Formula, Symmetry, Functional, Elongation of the equilibrium crystal habit, Equilibrium crystal shape (ECS) flatness, Wulff area ratio A_{hkl}/A_total for the dominant form [%], Average surface energy γ_avg of the Wulff particle [J/m²], 5 nm particle formation energy [eV atom⁻¹], Wulff crystal sphericity
MnSbSe4, C2/m, r2SCAN+rVV10, 1.31, 2.21, 50, 0.31, -0.355, 0.80